First-principles data

- Ba2MnAlN3 (space group P-1): r2SCAN max. atomic moment 3.55 μB, magnetization 0.00 T, energy of the lowest non-ferromagnetic order relative to the ferromagnetic state -173 meV per magnetic atom
- TaFeSi (space group Ama2, No. 40): r2SCAN ρ 11.25 g cm⁻³, E_hull (compound itself excluded from the hull) 16 meV per atom, crystal binding energy relative to isolated atoms 6.27 eV/atom, density of states at the Fermi level 0.40 per eV per atom